Simulation summary

| formula | symmetry | case | method | remark | result | experiment |
|---|---|---|---|---|---|---|
| Ti4CN3 | Cmmm | +0.8% biaxial strain in the (010) plane | PET-OMat-S (machine-learned potential) | - | V/N 9.9 Å³/atom | - |
| ScTeCl | - | sheet | r²SCAN | - | electron affinity χ 4.90 eV | - |
| Ag₂I₃ | R3̄c, rhombohedral | - | GGA-PBE | - | formation energy from the elements -0.24 eV atom⁻¹ | - |
| h-BN | P6₃/mmc, hexagonal | uniaxial strain ε = -0.8% along [112̄0] | HSE06@PBE | doubtful: the cell may not be fully relaxed | calculated bandgap 4.82 eV | unstrained BN (hexagonal, P63/mmc): band gap 6.4 eV (approximate) |
| Si₂N₂O | Cmc2₁, orthorhombic | uniaxial strain ε = +2.4% along [100] | PET-MAD-S 1.6+D3(BJ) (machine-learned potential) | - | strain energy per atom 5.907 meV atom⁻¹; uniaxial stress (tension positive) 6.732 GPa | - |
| ordered GaTe₀.₅Se₀.₅ | - | sheet, ε = +2% along the shortest lattice translation, zero transverse strain | GGA-PBE | - | ⟨dNN⟩ 2.539 Å; out-of-plane distance between the outermost atoms 4.875 Å; minimum first-shell coordination distance d_min of Se 2.548 Å; distance from Se to its farthest first-shell neighbor 2.569 Å | - |
| HfMo3N4 | P2/m | - | WC | - | V/N 10.3 Å³/atom | - |
| Mn₂FeCo₃Ni₆ | Pmm2, orthorhombic | ε_biax = -0.8% in the (001) plane | MEAM (force field) | - | strain energy per atom 1.130 meV atom⁻¹; mean in-plane normal stress in the tension-positive convention -2.031 GPa | - |
| PdNiSi₄ | R3̄m, rhombohedral | - | GGA-PBE | - | V/N 14.9 Å³/atom | - |
| beta-FeB | Pnma | spins ferromagnetic | r²SCAN | doubtful: it includes the strain energy of another functional's geometry | formation energy from the elements -0.23 eV atom⁻¹ | FeB (Pnma): formation enthalpy -71.13 kJ/mol (298 K) |
| zinc-blende InSb | F-43m | - | r²SCAN | - | bulk modulus B0 43 GPa | bulk modulus 46.7 GPa |
| GaAl3As4 | Cc | - | r²SCAN | - | hole effective mass (harmonic mean over directions) 0.228 m0 | - |
| CaZnCl₄ | - | sheet, under an in-plane biaxial strain of +1.5% | HSE06@PBE | - | valence band maximum below the vacuum level 8.93 eV | - |
| PtPdTe₂S₂ | Pm, monoclinic | ε_biax = +1.6% in the (001) plane | r2SCAN+D3(BJ) | - | lattice constant a 4.930 Å; unit-cell edge length b 3.876 Å; cell parameter along the c axis 6.560 Å; density 8.225 g/cm³; ⟨dNN⟩ 2.528 Å; minimum first-shell coordination distance d_min of S 2.454 Å | - |
| IrCo | R3̄m, rhombohedral | - | DFT-LDA | not the ground state | calculated bandgap 0.00 eV | - |
| ordered Sn₀.₅Si₀.₅O₂ | C2, monoclinic | uniaxial strain ε = +0.8% along [010] | DFT-LDA | - | electron effective mass m* 0.72 m0 | - |